Calculated properties

monoclinic Ni8Co4Fe (space group C2/m, #12), (110) surface plane, 9.5 Å slab; PBEsol; DOS within ~0.2 eV of E_F 1.239 states/eV per atom; electron spin polarization in an energy window around E_F -75.12 %; maximum site-projected spin moment 2.772 μ_B
orthorhombic Ni3Pd2GeSi3 (space group Amm2, #38), (010) surface plane, 21.5 Å slab; PBEsol; DOS within ~0.2 eV of E_F 0.438 states/eV per atom
NiCuIn4, (101) film, about 7 Å thick ({111} on the underlying cubic axes), with Au for the outermost In; HSE06; DOS within ~0.2 eV of E_F 0.331 states/eV per atom
monoclinic Sc6SeS5 (space group C2/m, #12), (010) surface plane, 11.0 Å slab; PBEsol; DOS within ~0.2 eV of E_F 0.421 states/eV per atom
HfTiSi4 (space group F222), (110) surface, 4.2 Å film; LDA; DOS within ~0.2 eV of E_F 0.445 states/eV per atom
CrN (space group P63/mmc); LDA; DOS within ~0.2 eV of E_F 0.658 states/eV per atom
Au2Ni, (001) surface slab, ≈13-Å-thick layer; LDA; DOS within ~0.2 eV of E_F 0.935 states/eV per atom; electron spin polarization in an energy window around E_F -35.52 %; maximum site-projected spin moment 0.254 μ_B
PdAg4Sn (space group C2/m), (010) surface, 4.3 Å film; optB88-vdW (remark: doubtful); DOS within ~0.2 eV of E_F 0.206 states/eV per atom
orthorhombic GaNi2Ca2C (space group Immm, #71), (100) surface plane, 6.0 Å slab; r2SCAN+rVV10 (remark: doubtful); DOS within ~0.2 eV of E_F 0.475 states/eV per atom
orthorhombic Ni3Nb (space group Pmmn, #59), (001) surface plane, 4.5 Å slab; mTASK (remark: doubtful: the run may have ended in a false, metastable or unconverged electronic or spin state); DOS within ~0.2 eV of E_F 0.794 states/eV per atom
Hf4GaAsN2 (space group P-6m2), (11-20) surface, 8.2 Å film; MVS; DOS within ~0.2 eV of E_F 0.452 states/eV per atom
B19 WIr (space group Pmma), (001) surface, 4.8 Å film; PBEsol; DOS within ~0.2 eV of E_F 0.934 states/eV per atom
rhombohedral PdCo (space group R-3m, #166), (0001) surface plane, 8.4 Å slab; LDA; DOS within ~0.2 eV of E_F 1.108 states/eV per atom; electron spin polarization in an energy window around E_F -59.23 %; maximum site-projected spin moment 1.808 μ_B
WMoPt4, (110) film, about 8 Å thick, with Fe for the outermost Mo; PBEsol (remark: doubtful); DOS within ~0.2 eV of E_F 0.967 states/eV per atom
Ru2IrCuAl2 (space group P4/mmm), (101) surface, 8.4 Å film; r²SCAN; DOS within ~0.2 eV of E_F 0.931 states/eV per atom
MgNi2P2 (space group I4/mmm); OFR2; DOS within ~0.2 eV of E_F 0.429 states/eV per atom